Al₈BiP₇ (space group F4̄3m, no. 216) by r2SCAN → shear modulus μ 47 GPa, Young's modulus E 118 GPa